First-principles data

DFT-r2SCAN predicts that an unsupported (110) film with a thickness of 1.41 nm, made of Nb (Im-3m) (6-atomic-layer-thick film) has a separation of atomic planes 1 and 2 from the top after relaxation of 2.245 Å, a separation of atomic planes 2 and 3 from the top after relaxation of 2.352 Å and a separation of atomic planes 3 and 4 from the top after relaxation of 2.334 Å.
r²SCAN+rVV10 gives the reaction NH3(g) + CH3* → NH2* + CH4(g) (exchange with a surface group; the molecule's H atom bonds to the surface group's C atom, and the rest of the molecule stays on the surface) at a surface Ga atom on (0001) surface of GaN with hydrogen coverage outside the reaction site and a single indium atom in the nearest like top-layer position not bonded to that site (θ_H = 0.75 ML, neighbouring Ga site occupied by H, cell area 1.05 nm²) a zero-point vibrational contribution to the activation energy out of the adsorbed precursor state of -0.16 eV, a difference in zero-point energy between the transition state and the separated reactants of -0.02 eV, a zero-point energy correction to the adsorption energy before reaction of 0.14 eV and a ZPE(separated products) − ZPE(separated reactants) of 0.05 eV.
r²SCAN ΔSCF predicts that an In atom (neighbours O at 2.06, 2.07, 2.10, 2.10 and 2.42 Å; nearest metal Ga at 3.02 Å; 3.28 Å from the defect) at interstitial H (charge +1; as a hydroxyl; nearest metals In at 2.7 Å, In at 2.7 Å, In at 2.7 Å, Ga at 3.0 Å and In at 3.3 Å) in amorphous indium gallium oxide with an atomic In:Ga ratio of 1:1 (remark: not checked against measurements; a learned potential made the glass; without the cell's charged background, about 0.2 eV higher per unit of positive charge) has an EB(In 3d) − ⟨EB(In 3d, defect-free film)⟩ of 0.20 eV.
LAK with a full core hole on r²SCAN geometries predicts that an O atom (neighbours Ga at 1.85 Å (which has 4 O), Ga at 1.89 Å (4 O), Zn at 1.91 Å (3 O)) in amorphous InGaZnO4 of low density (4.75 g/cm³) (defect-free, quenched sample 2, 1 eV broadening, energy scale calibrated to ZnO's measured peak) (remark: not checked against measurements; a learned potential made the glass) has a maximum cross-section σ_max of the 1st of 2 O K-edge absorption peaks of 1.62 Mb and an O K-edge absorption cross section at the 2nd of 2 peaks of 0.56 Mb.
ωB97M-V//r²SCAN+rVV10 predicts that the reaction O-H* + HfCp(NMe2)3 → O-Hf(C5H5)(NMe2)2* + HNMe2 (HfCp(NMe2)3 = (cyclopentadienyl)tris(dimethylamido)hafnium) on hydroxylated (-111) surface of monoclinic ZrO2, with 4.5 bridging OH groups per nm² (supercell area of 1.33 nm²) (remark: r2SCAN+rVV10 missed its lab check on barriers) has a TS energy relative to separated reactants of -1.38 eV.
PBEsol on r²SCAN+rVV10 geometries gives Ruddlesden-Popper Sr3Ti2O7 with 1 La_Sr + 1 Sc_Ti in a supercell of 2 formula units (lowest arrangement found, stress-free, space group P1, the ideal Ruddlesden-Popper cell's axes a ≤ b) (remark: not checked against measurements) a ⟨Z*aa⟩ of Sr of 2.44 e, a mean Born effective charge Z*bb of Sr of 2.45 e, a site-averaged BEC of Sr along c of 2.68 e, a ⟨Z*aa⟩ of La of 3.79 e, a mean Born effective charge Z*bb of La of 3.82 e and a site-averaged BEC of La along c of 4.40 e.
rev-vdW-DF2 gives adsorbed NH3 on Si-terminated TaSi2(10-12) a shortest N–Ta bond length between adsorbate and surface of 2.37 Å and a longest N-H bond length in the adsorbate of 1.03 Å.
CCSD(T)//PBE0-D3(BJ) predicts that the gas-phase reaction InCl2(NiPr2) → InCl2(NHiPr) + propene (remark: not checked against measurements) has a one-step activation enthalpy at 298 K of 264.2 kJ mol⁻¹.
ωB97M-V//r²SCAN+rVV10 predicts that the reaction O-AlCl2* + H → O-AlCl* + HCl (ligand's removal by a hydrogen atom; following O-H* + AlCl3 → O-AlCl2* + HCl; the grafted Al is bonded to one O and one OH of the surface) on α-cristobalite SiO2(101) with 4.9 single silanols per nm² (1.63 nm² cell) (remark: not checked against measurements) has a forward reaction barrier from the adsorbed state of 1.21 eV, a transition state energy with respect to the isolated reactants of 1.25 eV, a reverse reaction barrier relative to the adsorbed product state of 0.54 eV and an overall kinetic barrier for reaction and desorption (largest cumulative climb between any state and a later one) of 1.25 eV.
scalar-relativistic PBE0 predicts that an isolated He⁰–Zr⁰ atom pair (lowest-energy state found, with respect to the isolated atoms) (remark: not checked against measurements) has a potential energy of interaction with the atoms 0.07 Å apart of 9536.6 eV, a potential energy of interaction with the atoms 0.1 Å apart of 5579.1 eV, a potential energy of interaction with the atoms 0.125 Å apart of 3869.5 eV, a potential energy of interaction with the atoms 0.15 Å apart of 2804.9 eV, a potential energy of interaction with the atoms 0.2 Å apart of 1626.2 eV and a potential energy of interaction with the atoms 0.25 Å apart of 1046.9 eV.
HSE06-D3(BJ)//r²SCAN+rVV10 gives methoxo(methyl)bis(methylcyclopentadienyl)hafnium adsorbed on amorphous WO3 with 4.1 OH/nm² (model of the native oxide on W) (supercell area of 1.46 nm²) (remark: not checked against measurements; one patch of a glass that a learned potential made) a molecular E_ads, negative for exothermic adsorption of -1.48 eV.
harmonic transition-state theory on RPBE//rev-vdW-DF2 predicts that the reaction Mo(Cp)* + H* → Mo* + CpH* on Si-terminated hexagonal MoSi2(10-11) (remark: only an estimate, as no saddle converged) has a log10 of the forward rate constant in site⁻¹ s⁻¹ at 200 °C and unit coverages of -18.8, a log10 of the forward rate constant in site⁻¹ s⁻¹ at 300 °C and unit coverages of -13.1, a log10 of the forward rate constant in site⁻¹ s⁻¹ at 400 °C and unit coverages of -9.1 and a lg(k_rev/s⁻¹) at 300 °C, site-normalised, unit coverages of 4.6.
DFT-r2SCAN gives the coincidence interface of Cu(111) with two sheets of 2H-MoS2 (19:12 surface unit cells, twist angle 6.6°, in-plane strain in MoS2 of -0.2% and -0.2%) (remark: not checked against measurements; an idealized interface) a Wcl inside Cu (interfacial Cu layer stays attached) of 2.95 J/m^2.
r²SCAN on r²SCAN+rVV10 geometries gives an unsupported 6-cation-layer HfO2 (100) slab cleaved from the monoclinic P21/c phase (peroxo groups on both surfaces from 2 additional O per 27 Å² on each) (remark: not checked against measurements) a surface energy γ (mean of both faces, relative to the crystal and free O2 at 0 K) of 2.31 J/m^2, an E − E_ref (ref.: bulk monoclinic P21/c with isolated O2 at 0 K) of 654.3 meV per cation, an adsorption energy per O atom as peroxide, relative to the bare film and O2 (negative if favorable) of 0.295 eV and an absolute vacuum-level difference between the two surfaces of 0.01 eV.
HSE06 ΔSCF gives an O atom (bonded to 3 Zr at 2.04 to 2.15 Å; 1.8 Å into the monoclinic ZrO2 from the interface) in a stack of amorphous SiO2 with a monoclinic ZrO2(001) overlayer (remark: atoms' shifts narrowly missed their lab check; one small model of the interface) a shift in the oxygen 1s binding energy from its average in the interior of the monoclinic ZrO2 of -0.09 eV.
transition-state theory on r²SCAN+rVV10 predicts that MoOCl4 adsorbed on a full inhibitor layer of butanethiol (bound by BuSH → C4H9S* + ½ H2; 5.9 per nm²) on bare Mo(110) surface (supercell area of 1.54 nm²) (remark: not checked against measurements; each molecule is taken to wait as the bound ion; it binds more strongly between the inhibitors; the adsorbed precursor is ionized, so this holds only at about one per cell; with estimated vibrations) has an Arrhenius activation energy of molecular desorption at 400 °C of 1.94 eV, a log10 of the pre-exponential factor for molecular desorption in s⁻¹ at 400 °C of 16.6, a decadic logarithm of the molecular desorption rate constant in s⁻¹ at 250 °C of -2.1, a decadic logarithm of the molecular desorption rate constant in s⁻¹ at 400 °C of 2.1 and a decadic logarithm of the molecular desorption rate constant in s⁻¹ at 550 °C of 4.7.
optB88-vdW//rev-vdW-DF2 predicts that cleavage of hydrogen from surface-bound CH3C(CH)CH2, with CH3C(CH)CH and H both staying adsorbed, on Mo3Si(110) terminated by silicon (remark: the same calculation in rev-vdW-DF2 missed its lab check) has an Ea from the adsorbed reactant of 0.58 eV.
a collision-limit estimate on CCSD(T)//PBE0-D3(BJ) predicts that the gas-phase reaction SiCl3(acac) → SiCl2(acac) + Cl (acac: acetylacetonato) (remark: not checked against measurements) has a log10 k∞ (s⁻¹), upper bound, 200 °C of -12.7, a log10 k∞ (s⁻¹), upper bound, 300 °C of -7.5 and a log10 k∞ (s⁻¹), upper bound, 400 °C of -3.9.
DFT-r2SCAN predicts that Cl at the symmetric Σ11 (113)[1-10] tilt GB in face-centered cubic Ir (1.17 solute atoms/nm²) (remark: this method missed its lab check) has a segregation energy at the most stable site, relative to the most stable site in bulk Ir (negative = bound) of -1.23 eV.
RPBE on rescaled r²SCAN geometries gives a freestanding NW (wire axis ∥ [100], D = 0.44 nm) of NbAs (I4_1md) (3-atom NbAs2 repeat unit) (remark: not checked against measurements) an E − E_bulk per atom (0 K, μ of excess atoms set to that of grey As) of 1.160 eV atom⁻¹ and a nominal-area surface energy γ (0 K, excess atoms at the chemical potential of bulk gray As) of 1.14 J/m^2.
r²SCAN-D4/SMD//B3LYP-D4 gives the aqueous cleavage of the Si-C bond of Si(OH)3-CH2OH (a cluster model of a low-k film, as made or after a plasma) by water (3 further explicit waters, in pure water, associative path) (remark: this method missed its lab check) a Δ‡G at 25 °C (greatest increase from the reactants or any preceding local minimum) of 159.7 kJ mol⁻¹ and a common logarithm of the transition-state theory (TST) rate per bond per second in pure water at 25 °C of -15.2.
r²SCAN+rVV10 predicts that the reaction N-H* + SiMe3(NMe2) → N-SiMe3* + HNMe2 (first ligand exchange) on β-Si3N4(10-10) with 4.5 NH2 and 4.5 NH per nm² (1.32 nm² cell) (remark: this method missed its lab check on barriers) has a forward reaction barrier from the adsorbed state of 1.80 eV, a transition state energy with respect to the isolated reactants of 1.09 eV, a reverse reaction barrier relative to the adsorbed product state of 1.61 eV and an overall kinetic barrier for reaction and desorption (largest cumulative climb between any state and a later one) of 1.80 eV.
HISS gives the Sn_Al defect in AlN (total magnetization (μB): 0 for q = +1, 1 for q = 0) (remark: one charge is never the lowest (negative U); such values missed their lab check) an Eem for electron capture at q = +1 (vertical, if radiative) of 0.21 eV, a vertical optical transition energy for electron ionization at q = 0 of 2.59 eV, a vertical emission energy for radiative hole capture at charge state 0 of 4.03 eV and a vertical valence-band-to-defect transition energy, initial charge +1 of 6.41 eV.
ωB97M-V//ωB97X-D3(BJ) gives gaseous RuOF4 (name: tetrafluorooxoruthenium) (remark: not checked against measurements) an AIE of 12.21 eV and a vertical first electron affinity of 3.56 eV.